Within PBEsol, a neutral missing cobalt atom (6-fold site) in GdCo₄B (P6/mmm) (36-atom host supercell, chemical potentials taken from the elemental phases) is found to have a defect formation energy of 1.19 eV.
Within PBEsol, the (1 0 0) facet of K₂CdGeSe₄ (I4̄) (slab thickness = 7.5 Å) is found to have an electron affinity of 3.84 eV.
Within SCAN, the (0 1 0) facet of calcium peroxide (Pna2₁) (slab thickness = 3.6 Å) is found to have an electron affinity of 2.03 eV.
Hafnium incorporated on the antimony sublattice in Ag₃SbTe₄ (Pmn2₁) (substitution level 1/4) was studied in BEEF-vdW (remark: doubtful: it includes the strain energy of another functional's geometry), where its substitution energy equals -1.55 eV.